Simulation summary

BaMg<sub>6</sub> (space group Pnma) by r2SCAN -> Fermi-level DOS projected onto Ba 5d orbitals (per eV per Ba atom) 1.06
CsTlPb2Br6 (space group R3) by r²SCAN shifted to the HSE06 gap with spin–orbit coupling -> calculated absorption onset energy minus bandgap 0.06 eV, threshold energy for direct absorption of 10 per micrometer 2.88 eV, direct absorption coefficient at 589 nm 1.9 per μm, η<sub>max</sub> of an ideal 0.5 μm thick solar cell (direct transitions only) 23.9 %
Na₃CeI₄Br₂ (space group No. 5) by r²SCAN+U shifted to the HSE06 gap -> index of refraction at 589 nm for light polarized 47° from the c-axis 1.75, refractive index along the b axis at 589 nm 1.76, principal refractive index at 589 nm (26° from a) 1.78
In<sub>3</sub>Te<sub>2</sub>Se (space group I4/mmm) by r²SCAN+rVV10 (remark: metallic, and in good metals electrons carry most of the heat) -> K/G 3.16, longitudinal sound velocity 3.31 km/s, v<sub>t</sub> 1.56 km/s, v<sub>m</sub> 1.76 km/s, Debye characteristic temperature 172 K, amorphous limit of the lattice thermal conductivity 0.39 W m⁻¹ K⁻¹